[DFT-LDA] Pca2₁ HfO2 with 6.25% Si on the cation sites, -2% biaxial strain relative to the polar phase's (111) plane, lowest-energy orientation for this phase, one Hf30Si2O64 SQS cell (remark: not checked against measurements): shortest edge length of the pseudo-cubic unit cell = 4.913 Å, intermediate-length cell edge in the pseudocubic setting = 4.933 Å, max(apc, bpc, cpc) = 5.181 Å
[rev-vdW-DF2] CH2C(O)CHC(CH2)O on N-precovered Rh(111) (4.0 N/nm²), cell cross-section 1.01 nm^2: shortest C–Rh bond length between adsorbate and surface = 2.13 Å, shortest O–Rh bond length between adsorbate and surface = 2.05 Å, maximum C-C bond length within the adsorbate = 1.47 Å, longest C-O bond length in the adsorbate = 1.32 Å
[transition-state theory on ωB97M(2)//PBE0-D3(BJ)] the gas-phase reaction WO2Br2 + SiH4 → WO2HBr + SiH3Br (remark: not checked against measurements): base-10 logarithm of the per-molecule reaction rate in s⁻¹ at 200 °C and p(co-reactant) = 100 Pa = -9.3, base-10 logarithm of the per-molecule reaction rate in s⁻¹ at 300 °C and p(co-reactant) = 100 Pa = -7.2, base-10 logarithm of the per-molecule reaction rate in s⁻¹ at 400 °C and p(co-reactant) = 100 Pa = -5.7
[HSE06 on r2SCAN geometries] amorphous In-Ga-Zn oxide (In:Ga:Zn = 3:1:2), O atom (neighbours Zn at 1.87 Å (which has 3 O), Zn at 1.97 Å (4 O), In at 2.14 Å (6 O); 3.0 Å from the defect) at an O vacancy (charge +1; the missing O was bonded to 1 In, 1 Ga and 2 Zn; nearest metals Ga at 2.0 Å, Zn at 2.1 Å, Zn at 2.3 Å, In at 2.6 Å and Ga at 3.3 Å) (remark: a learned potential made the glass; this form is never the stable one in HSE06): integrated s spin density within the atom's PAW sphere = 0.002 electrons, np↑ − np↓ within the atomic PAW sphere = 0.023 electrons
[r2SCAN-D4//ωB97X-D3(BJ)] gas-phase dissociative electron attachment e⁻ + V(OiPr)2 → V(OiPr)⁻ + OiPr (remark: not checked against measurements): minimum energy thermochemically required for the reaction at 0 K = 4.20 eV
[r2SCAN+rVV10] a free-standing (110) film of 5 cation layers cut from polar orthorhombic (Pmn21) HfO2, indexed on a 3.4 × 5.1 × 3.8 Å cell, with 2 H2O taken up on each face per 47 Å² cell (remark: not checked against measurements; sensitive to the arrangement of H): mean M–(μ_3-O) bond distance on the face with the lower vacuum energy level = 2.12 Å, average Bader charge of O bonded to 3 cations at the surface with the lower vacuum level = -1.31 e, mean M–(μ_4-O) bond distance on the face with the lower vacuum energy level = 2.21 Å, average Bader charge of O bonded to 4 cations at the surface with the lower vacuum level = -1.36 e, average bond length of OH bonded to 1 cation on the surface with the lower vacuum level = 2.05 Å, average Bader charge q(OH) at sites with 1 nearest-neighbour cation on the face of lower vacuum level = -0.66 e
[HSE06 hybrid DFT] F adatom defect on a suspended 1T-SnSe2 monolayer (remark: the same atoms are lower as another defect; such sites, shapes and spins missed their lab check): h_F above the outer atomic plane (q = +1) = 2.16 Å, Bader (QTAIM) charge of the F atom, q = +1 = -0.74 e, net magnetic moment from spin at q = 0 = 1 Bohr magnetons, nearest-neighbour F–Sn distance in charge state 0 = 2.01 Å, h_F above the outer atomic plane (q = 0) = 0.15 Å, Bader (QTAIM) charge of the F atom, q = 0 = -0.75 e
[LAK ΔSCF on r2SCAN geometries] TaN(001)/a-HfO2/TaN(001) MIM structure with 4.8 added oxygen atoms per nm², O atom (bonded to 3 Hf at 2.09 to 2.33 Å and 1 Ta at 2.10 Å; 2.0 Å into the amorphous HfO2 from the electrode's outer plane) in a stack (remark: atoms' shifts narrowly missed their lab check; one small model of the interface; the stack has a lower, rebuilt form; the oxide's binding energies are probably too high): oxygen 1s photoelectron binding energy Eb below the Fermi level, calibrated to one experimental reference line = 531.07 eV
[r2SCAN meta-GGA] interstitial H at the coincidence interface of tetragonal MoSi2(110) with β-Si3N4(0001), 1 solute per 0.53 nm², 3:1 surface unit cell match, twist angle 29.9°, Si3N4 strain 3.1% and 2.8% (remark: this method missed its lab check; an idealized interface, with no sites tried inside the Si3N4; may not be fully relaxed; the fracture surfaces are metastable; includes a transfer of charge that parted faces wouldn't have): change in Griffith work of interfacial separation per solute atom (Rice-Wang, negative if embrittling), solute on the Si3N4 fracture surface = -0.76 eV, W_sep(segregated) − W_sep(clean) per unit area, solute on the Si3N4 fracture surface = -0.23 J m⁻²
[TASK] near-interfacial V_O defect containing 2 added H atoms, a-Al2O3 on a-InGa3Zn2O8, d_int = 0.7 Å (in a-Al2O3, from interface #1) (remark: one site in one model; a metastable level in HSE06; includes a wider rearrangement of the stack; the same calculation in HSE06 missed its lab check): (+1/0) charge transition level above the VBM of amorphous InGa3Zn2O8 = 0.32 eV
[r2SCAN+rVV10] Sc-doped tetragonal (P42/nmc) Hf0.75Zr0.25O2 with Sc on 6.25% of cation sites and compensating vacancies on 1.56% of O sites, stress-free, Hf23Zr7Sc2O63 SQS supercell, one configuration: mean Born effective charge on Sc atoms = 3.94 e, mean Born effective charge on Hf atoms = 5.27 e, mean Born effective charge on Zr atoms = 5.39 e, mean Born effective charge on O atoms = -2.65 e
[PBEsol on HSE06 geometries] HfO2/SiO2/Si0.75Ge0.25(001) (channel strained to Si), Si dangling bond (backed by two Ge and one Si) (charge 0; spin moment 1 μB; 0.6 Å into the Si0.75Ge0.25 from the Si0.75Ge0.25/SiO2 interface at the channel's lower face; nearest its centre are Si at 0.0 Å, Ge at 2.4 Å and Ge at 2.4 Å) in a stack (remark: atoms' shifts narrowly missed their lab check; one small model of the interface; the alloy is an ordered stand-in): defect-induced ΔEB(O 1s) (initial state, averaged over 2 atoms 3.6 Å from the defect center) = -0.03 eV, defect-induced ΔEB(Si 2p) (initial state, averaged over 3 atoms 3.7 Å from the defect center) = -0.04 eV, defect-induced initial-state Si 2p core-level shift for one atom 3.9 Å from the defect center = -0.04 eV, defect-induced initial-state Si 2p core-level shift for one atom 4.0 Å from the defect center = -0.03 eV, defect-induced initial-state O 1s core-level shift for one atom 4.0 Å from the defect center = -0.03 eV